DFT results

Mo1 P4 Ta2 Zr1 [P3m1] was studied in GGA-PBEsol, where its C33 equals 403.9 GPa, its C44 equals 185.1 GPa, its Hill-averaged Poisson ratio equals 0.244, its speed of sound (longitudinal, polycrystalline) equals 6.347 km/s, its isotropic aggregate V_S equals 3.694 km/s and its Θ_D (elastic) equals 487.0 K.
Ga1 H1 Rb1 [R3̄m] was studied in OFR2, where its formation enthalpy equals -0.2 eV per atom.
Al2 Ba1 Mo1 O9 Sr2 [P3̄m1] was studied in PET-MAD-S 1.6+D3(BJ) (machine-learned potential), where its Voigt–Reuss–Hill shear modulus equals 102.0 GPa, its Young's modulus E in the Hill approximation equals 254.1 GPa, its C11 equals 339.0 GPa, its C12 equals 96.33 GPa, its C13 equals 66.95 GPa and its C33 equals 358.2 GPa.
GdGaO₃ (gadolinium orthogallate) [R3̄c] (at the lattice parameters of GdAlO₃) was studied in PBEsol+SOC, where its magnetic moment per atom equals 1.4 μB per atom.
AlIn2B2As5 [Cm] was studied in PET-MAD-S 1.6 (machine-learned potential), where its volume per atom equals 21 Å³/atom.
Within GGA-PBEsol, Gd1 In1 Ni4 [F4̄3m] (remark: without LO-TO splitting) is found to have a highest phonon wavenumber at q = 0 (without LO–TO splitting) of 299 cm^-1.
Within r²SCAN, Cu3 Ni3 Sn2 [Fmmm] ((100) biaxial strain, ε = -3%) is found to have a first-shell Cu bond distance (max.) of 2.663 Å and a (100) out-of-plane strain of 3.755 %.
Within r²SCAN, Ga1 In5 P4 Sb2 [C222] (under uniaxial strain of -0.5% in the [010] direction) is found to have an energy difference ΔE with respect to the unstrained lattice of 0.118 meV per atom and an applied uniaxial stress (σ > 0 for tension) of -0.274 GPa.
FePd (iron palladium) [I4₁/amd] (+1% equibiaxial strain in (001), other strain components zero) was studied in PBEsol+DMFT, where its max. long-lived d moment (PM state) equals 2.800 μ_B and its maximum short-time (τ = 0) d-shell moment equals 2.930 μ_B.
Within GGA-PBEsol, Al2 As1 Ti6 [P6̄2m] is found to have a formation enthalpy of -0.5 eV per atom.
N6 Zn1 [P2₁/c] (under uniaxial strain of -0.75% in the [010] direction) was studied in HSE06+D3(BJ), where its theoretical minimum direct band gap equals 5.392 eV.
Within PET-OMAD-S (machine-learned potential), PdSi (palladium monosilicide) [P2₁3] is found to have a formation enthalpy of -0.5 eV per atom. Experimentally, PdSi (Pnma) has a formation enthalpy of -57.7 kJ/mol (298 K).
Within PET-MAD-S 1.6 (machine-learned potential), Al1 B4 N5 [I4̄m2] is found to have a frequency of the lowest Γ-point optical mode (negative values denote imaginary frequencies) of 262.8 cm^-1, an average lattice thermal conductivity at 300 K of 272.7 W/m·K, a phonon thermal conductivity perpendicular to the c-axis at 300 K of 337.2 W/m·K and an average κ_L at 300 K (isotopically pure) of 322.5 W/m·K.
Within optB88-vdW, Sc3As2 [R-3m] is found to have a density of states N(E) averaged over approximately E_F ± 0.2 eV of 0.899 states/eV per atom.
KAgO2 [C2/c] was studied in GGA-PBEsol, where its Γ-point frequency of the computational cell's topmost phonon branch equals 590.2 cm^-1.
Within r2SCAN+rVV10, As1 Ba2 F2 Sb1 Zn2 [P4mm] (remark: doubtful: it includes the strain energy of another functional's geometry) is found to have a formation enthalpy of -2.1 eV per atom.
Within r²SCAN, ordered AgInS₀.₅Se₁.₅ [C2] is found to have a volume per atom of 27 Å³/atom.
Within MACE-MPA-0 (machine-learned potential), Ni8 Re1 [I4/mmm] is found to have a Voigt–Reuss–Hill shear modulus of 107.7 GPa, a Young's modulus E in the Hill approximation of 279.4 GPa, a C11 of 391.2 GPa, a C12 of 105.6 GPa, a C13 of 183.8 GPa and a C33 of 341.0 GPa.
Ba2Mg2Sb2O [P63/mmc] was studied in r²SCAN, where its lattice parameter a equals 4.790 Å, its c-axis length equals 20.21 Å, its calculated density equals 4.820 g/cm³ and its mean nearest-neighbour (NN) spacing equals 2.571 Å.
SrGa₂Se₄ (strontium selenogallate) [I422] was studied in GGA-PBEsol, where its mean electronic dielectric constant ε_∞ equals 6.945, its orientationally averaged refractive index in the long-wavelength limit equals 2.635 and its optical birefringence (extraordinary minus ordinary) equals 0.380.
Within AM05, Ba2SrV2O8 [R-3m] is found to have a volume per atom of 15 Å³/atom.
Cs4Au2PSb [Amm2] was studied in PET-MAD-S 1.6 (machine-learned potential), where its bulk modulus B equals 17 GPa.
Be1 P4 Si1 Sn1 Zn1 [I4̄] was studied in GGA-PBEsol, where its frequency of the lowest Γ-point optical mode (negative values denote imaginary frequencies) equals 111.8 cm^-1.
ordered YAgSe₁.₅S₀.₅ [Cm] was studied in mBEEF, where its volume per atom equals 26 Å³/atom.
C3 Ca3 Se1 [P6̄m2] ([0001] axis strained by -2.25%, remaining dimensions unchanged) was studied in HSE, where its theoretical band gap E_g equals 2.0 eV.
Within GGA-PBEsol, Au1 Ge1 P1 [R3m] is found to have a formation enthalpy of -0.1 eV per atom.
InAsO₄ (indium(III) arsenate) [I4₁/a] was studied in GGA-PBEsol, where its theoretical band gap E_g equals 1.4 eV.
Ge1 O4 Pt1 [P2/m] was studied in MACE-MPA-0 (machine-learned potential) (remark: doubtful; without LO-TO splitting), where its highest phonon wavenumber at q = 0 (without LO–TO splitting) equals 682 cm^-1.
Within r²SCAN, ordered Mg₀.₂₅Cd₀.₅Zn₀.₂₅O [Pm] is found to have a volume per atom of 14 Å³/atom.
K6Ag2IBr3 [C2] was studied in GGA-PBEsol, where its theoretical band gap E_g equals 2.1 eV.
ordered Nb₂In₀.₅Ga₀.₅ [C2/m] was studied in GGA-PBEsol, where its theoretical band gap E_g equals 0.0 eV.
N2 O1 Sr3 Zn1 [P4/mmm] was studied in LDA, where its Θ_D (elastic) equals 397.4 K.